DFT results

Crystal & Space group & Case & Method & Result \\
\hline
spinel cadmium gallate & No. 227 & -0.5% biaxial strain in the (001) plane & GFN1-xTB (tight binding) & strain energy 0.149 meV/atom; mean biaxial stress (tension positive) -0.394 GPa \\
CuPt-ordered Ga0.5Al0.5As & No. 160 & +0.75% uniaxial strain along [0001] & GFN1-xTB (tight binding) & strain energy 0.382 meV/atom; tension-positive uniaxial stress 0.719 GPa \\